compound	symmetry	system	method	remark	result
PdCu2	P-3m1	-	DFT-PBE	-	computed energy band gap 0.00 eV
Ga3AlAs4	P3m1	+1.5% uniaxial strain along [0001]	DFT-PBEsol	-	mean strain normal to the load axis -0.267 %
In2FeNiO6	C2/c	-	PBE+U	-	atomic volume 11.3 Å3/atom
GaAlSb2	Cm	+3.38% shear strain between [100] and [010]	MACE-MPA-0 (machine-learned potential)	-	energy difference ΔE with respect to the unstrained lattice 2.059 meV per atom; τ_shear 0.806 GPa
Sr2RuSnO6	I4/m	-	DFT-PBE	not the ground state	unit-cell edge length a 5.676 angstrom; cell parameter along the c axis 8.195 angstrom; ρ_calc 6.177 g/cm³; average nearest-neighbor distance 2.132 angstrom
ZrTa5C6	P-3m1	+2% uniaxial strain along [11-20]	DFT-r2SCAN	-	atomic volume 11.5 Å3/atom
Fe6CoPt	P4/mmm	-	PET-OMat-S (machine-learned potential)	-	lowest zone-centre optic mode frequency (negative when imaginary) 118.6 cm⁻¹
MoSeTe	P-6m2	+1.5% shear strain between [11-20] and [0001]	rVV10	-	average nearest-neighbor distance 2.669 angstrom; minimum first-shell coordination distance d_min of Mo 2.596 angstrom; largest Mo–ligand distance in the first coordination shell 2.745 angstrom
Fe2CoPd	P4/mmm	-	r2SCAN+rVV10	doubtful: it includes the strain energy of another functional's geometry	ΔHf -0.02 eV per atom
CeBi2FeO6	R3	at 20 GPa	CHGNet 0.3.0 (machine-learned potential)	-	atomic volume 12.8 Å3/atom
FeNiO4	-	sheet	DFT-PBE	-	net spin moment 0.33 μB per atom
Cu3SbSe4	R3m	at 4.5 GPa	DFT-PBE	-	N(E) within ~0.2 eV of EF 0.542 states/eV per atom